DFT results

crystal	case	theory	remark	core-level Ni 2p3/2 binding energy (from the Fermi level, calibrated to one measured line) [eV]
bare NiSi (010) substrate (Pnma axes, b < a, c)	surface Ni atom (bonded to 4 Si, and to O of the adsorbate; 0.1 Å above the adsorbate-free surface's top heavy atom) beside intact adsorbed RuO4, coverage 0.89 per nm²	r²SCAN ΔSCF on r²SCAN+rVV10 geometries	its lab check passed, but had no case like this; the thin slab distorts; the surface is metastable, as it has a lower form; partly dissociated, with a bond stretched by over 18%; its calibration, in a metal, may not carry over; at best metastable, as a reacted form is lower	853.40